compound  space group  case  theory  remark  result
Pb₃NAs  Pnma  -  PBE+D3  doubtful: it includes the strain energy of another functional's geometry  energy of formation 0.37 eV/atom
InBAsSb  P3m1  -  PET-MAD-S 1.6 (machine-learned potential)  -  shear modulus (Hill average) 39.37 GPa; Young's modulus (Hill average) 98.67 GPa; elastic constant C11 116.8 GPa; elastic constant C12 34.74 GPa; elastic constant C13 31.69 GPa; elastic constant C33 178.3 GPa
Y₂Ti₂O₃S₃  P4̄m2  2.5 GPa  LDA  -  net moment 0.00 μB/atom
BaSrZr₂O₆  P4/mmm  -  MS2  doubtful: it includes the strain energy of another functional's geometry  energy of formation -3.48 eV/atom